compound & case & method & remark & result \\
\hline
amorphous In-Zn oxide (In:Zn = 1:5) & O atom (neighbours Zn at 1.97 Å (which has 4 O), Zn at 1.98 Å (4 O), Zn at 2.00 Å (3 O), In at 2.14 Å (5 O); 3.66 Å from the defect) at an O vacancy (charge 0; the missing O was bonded to 1 In and 3 Zn; nearest metals Zn at 1.6 Å, Zn at 1.7 Å, In at 2.2 Å, Zn at 2.6 Å and Zn at 3.1 Å), 1 eV broadening, energy scale calibrated to ZnO's measured peak & r2SCAN with a full core hole & not checked against measurements; a learned potential made the glass & peak cross-section of the O K-edge absorption (1st of 4 peaks) 0.80 Mb; peak cross-section of the O K-edge absorption (2nd of 4 peaks) 0.89 Mb; peak cross-section of the O K-edge absorption (3rd of 4 peaks) 0.54 Mb; peak cross-section of the O K-edge absorption (4th of 4 peaks) 0.58 Mb \\
amorphous In-Ga-Zn oxide (In:Ga:Zn = 5:1:3) & O atom (neighbours Zn at 1.90 Å (which has 4 O), Zn at 2.01 Å (4 O), Zn at 2.03 Å (4 O), In at 2.29 Å (5 O); 3.36 Å from the defect) at an O vacancy (charge +2; the missing O was bonded to 2 In and 2 Zn; nearest metals In at 2.1 Å, Zn at 2.4 Å, In at 2.6 Å, Zn at 2.8 Å and Zn at 2.8 Å), 1 eV broadening, energy scale calibrated to ZnO's measured peak & r2SCAN with a full core hole & not checked against measurements; a learned potential made the glass; includes a lasting rearrangement of the glass & peak cross-section of the O K-edge absorption (1st of 3 peaks) 1.15 Mb; peak cross-section of the O K-edge absorption (2nd of 3 peaks) 0.89 Mb; peak cross-section of the O K-edge absorption (3rd of 3 peaks) 0.38 Mb \\